Simulation summary

crystal; theory; remark; intrinsic activation energy of the surface step, from the adsorbed reactant [eV]
CHCHCCH* → CHCCHC* + H* on Rh(100); r2SCAN+rVV10//rev-vdW-DF2; the same calculation in rev-vdW-DF2 missed its lab check; 0.67